Calculated properties

HfNiGe in #216 (-2.4% biaxial strain parallel to (001)) was studied in GW (G0W0 from PBEsol), where its calculated bandgap energy equals 1.03 eV. WNbMo₂ in #10 was studied in r2SCAN (remark: without LO-TO splitting), where its ω_max(Γ) equals 259 cm^-1.